compound, symmetry, case, theory, remark, result
monoclinic C5H8NO3PS, "P21/c, #14", P = 1.5 GPa, HSE06+D3(BJ), doubtful, hole effective mass (harmonic mean over directions) 4.313 m₀
FeCo2Ni, P2/m, -, AM05, doubtful: it includes the strain energy of another functional's geometry, ΔEf -0.01 eV per atom
tetragonal Al4Co5, "I4/mmm, #139", -, GAM, -, average volume per atom 12.1 Å³ per atom
monoclinic HfZr2SnTe8, "P2/m, #10", -, optB88-vdW, -, calculated energy gap 0.00 eV